DFT results

Compound	Functional	Remark	Segregation energy, E_seg, with respect to the most stable bulk site in Mo (negative for attraction) [eV]
F diffusion along the Σ9 (114)[1-10] symmetric tilt grain boundary in bcc Mo	DFT (r2SCAN)	this method missed its lab check	-2.78